bcc strontium was studied in PBEsol, where its near-Fermi-level density of states (DOS, window half-width ≈ 0.2 eV) equals 1.129 states/eV per atom, its average band velocity magnitude at EF equals 2.858 10⁵ m/s, its free-carrier plasma energy averaged over all directions equals 2.529 eV and its directionally averaged resistivity–mean free path product equals 31.44 10⁻¹⁶ Ω m².

aluminium antimonide (space group P4/mmm, No. 123) (on the lattice of GaSb) was studied in WC, where its near-Fermi-level density of states (DOS, window half-width ≈ 0.2 eV) equals 0.500 states/eV per atom.